Computed values

| Compound | Symmetry | Theory | Volume [Å³ per atom] |
|---|---|---|---|
| Co<sub>3</sub>CuAl<sub>4</sub> | P3m1 | rVV10 | 13.2 |